Computed values

Crystal & Method & Valence-band edge of the film above that of the substrate [eV] & Conduction-band edge of the film above that of the substrate [eV] \\
\hline
tetragonal Ga$_2$AsP (100) [zincblende (110)] deposited on cubic Ge (100), lattice match 3 & r²SCAN+rVV10 with HSE06 band edges & -0.839 & 0.250 \\
C2/c BeP2(11-1) on P-3m1 HfS2(0001) & r²SCAN+rVV10 with HSE06 band edges & 0.768 & 0.470 \\
trigonal CaI$_2$ (0001) deposited on tetragonal La$_2$O$_2$Te (101) & r²SCAN+rVV10 with HSE06 band edges & -3.64 & -1.98 \\
cubic ScPtSb (110) deposited on cubic Cu$_3$NbS$_4$ (110) & r²SCAN+rVV10 with HSE06 band edges & 1.61 & -0.191 \\
SiO$_2$ (110) (I-42d) deposited on cubic Sc$_2$O$_3$ (100), lattice match 3 & r²SCAN+rVV10 with HSE06 band edges & -0.196 & 1.95 \\
orthorhombic GeSe (100) deposited on cubic CdTe (110) & r²SCAN+rVV10 with HSE06 band edges & 0.667 & 0.708 \\
rhombohedral BiFeO$_3$ (11-20) deposited on trigonal Si$_3$N$_4$ (10-10) & r²SCAN+rVV10 with HSE06 band edges & -0.199 & -2.96 \\
Fm-3m AgBr(110) on I-42d CuInS2(110) & r²SCAN+rVV10 with HSE06 band edges & -0.560 & 0.196 \\